DFT results

We ran DFT (LDA) on In3GaN4 (indium gallium nitride) in #215 and found that its GaN–InN mixing energy (F-43m endmembers as reference) is 24.19 meV atom⁻¹. We ran MACE-MPA-0 (machine-learned potential) on Sc3CuO6 (scandium copper oxide) in #2 (under biaxial strain of +1.5% in the (010) plane) and found that its V/N is 11 A^3/atom. When BeZnSe2 (beryllium zinc selenide) in #122 is calculated with DFT (LDA), the V/N is 19 A^3/atom. We ran DFT-PBEsol on Ti3VGa2N2 (titanium vanadium gallium nitride) in #156 and found that its lowest zone-centre optic mode frequency (negative when imaginary) is 95.85 cm⁻¹. We ran r2SCAN+SOC on Ru2SrGeP in #107 and found that its V/N is 18 A^3/atom. We ran evGW0@PBEsol on Cd4MgSeS4 in #82 and found that its theoretical E_gap is 2.3 eV. We ran mBEEF on PbGe4C in #119 (at 3 GPa) and found that its density of states within about 0.2 eV of the Fermi energy is 0.245 states/eV per atom. When W4Ni3 intermetallic in #191 is calculated with DFT-HSE06, the theoretical E_gap is 0.0 eV. When AgHg2InSe4 in I-42m (-3% biaxial strain in the (001) plane) is calculated with DFT-r2SCAN, the strain energy is 6.213 meV atom⁻¹ and the half-trace of the in-plane stress tensor (compression negative) is -1.180 GPa. When In4N2PAs in #6 (shear strain of +4.5% between the [010] and [001] directions) is calculated with PET-OMAD-S (machine-learned potential) (remark: without LO-TO splitting), the ω_max(Γ) is 485 cm⁻¹. We ran DFT-HSE06 on InAgRb2Cl6 double perovskite and found that its theoretical direct gap E_g,dir is 2.369 eV. We ran DFT-r2SCAN on Ag2In in C2/c and found that its V/N is 19 A^3/atom. We ran TM on Sr3Al2S6 in I4/mmm and found that its V/N is 23 A^3/atom. We ran DFT-r2SCAN on AgCuV2O4 (silver copper vanadium oxide) in #187 (remark: doubtful) and found that its ΔE_f is -1.8 eV atom⁻¹. When Al3Cu2 intermetallic in #139 (at 4 GPa) is calculated with DFT-PBEsol, the V/N is 14 A^3/atom. When Zn5S3SeTe in #160 is calculated with DFT (LDA) (remark: doubtful: it includes the strain energy of another functional's geometry), the ΔE_f is -0.7 eV atom⁻¹. We ran DFT-PBEsol on C11b PdZr2 and found that its lowest zone-centre optic mode frequency (negative when imaginary) is 120.7 cm⁻¹, its ab-plane electron-phonon resistivity at 300 K is 19.27 μΩ-cm, its c-axis electron-phonon resistivity at 300 K is 20.99 μΩ-cm, its electron-phonon coupling parameter is 0.405 and its electron mean free path λ (300 K) is 7.790 nm. When YSc2In3Se6 in C2/m is calculated with DFT-r2SCAN, the density ρ is 5.203 g/cm^3, the mean distance to the closest neighbouring atom is 2.863 Å, the cell length a is 6.927 Å, the lattice constant b is 11.98 Å, the lattice parameter c is 8.007 Å and the conventional-cell β is 106.7 degrees. We ran PET-OMat-S+D3(BJ) (machine-learned potential) on SbNS2F6 in #12 (remark: without LO-TO splitting) and found that its ω_max(Γ) is 1504 cm⁻¹. When orthorhombic tantalum(V) nitride (under biaxial strain of +2.25% in the (010) plane) is calculated with HISS+SOC, the theoretical direct gap E_g,dir is 2.973 eV. We ran DFT-HSE06 on MgHg2ZnS4 (magnesium mercury zinc sulfide) in #121 and found that its ΔE_f is -0.8 eV atom⁻¹. We ran DFT-r2SCAN on Y2VBiO8 (yttrium vanadium bismuth oxide) in #119 (remark: doubtful) and found that its harmonic mean of the directional hole effective masses is 5.440 m_0. We ran DFT-r2SCAN on Mg2Sc2Cu3Zn in P-4m2 and found that its room-temperature resistivity is 18 μΩ-cm. We ran DFT-HSE06 on HgIn4SeTe2 in #10 (at 4 GPa) and found that its V/N is 26 A^3/atom.